Crystal  Symmetry  Case  Theory  Longitudinal elastic constant normal to the plane [GPa]
MoSe2  P63/mmc  cleavage on the (0001) plane, 2H polytype, cut between atomic planes 3.24 Å apart, with Se outermost on both sides  r2SCAN+rVV10  47